Simulation summary

Q: What does rev-vdW-DF2 give for the point defect Si(C) (site 2 of 2) in C2N3Nb4W in #156 (25% Si)?
A: The electronic DOS in a window of about ±0.4 eV centered on the Fermi energy is 0.347 states/eV per atom.